First-principles data

With DFT-r2SCAN, we obtain for K2TaNbO6 in Imm2 (biaxial ε_∥ = -2%, (010) plane) (remark: without LO-TO splitting) a highest zone-center phonon of 949 cm-1.
With DFT-PBEsol, we obtain for Ru4NiPd3P4 in P-43m (remark: without LO-TO splitting) a highest zone-center phonon of 425 cm-1.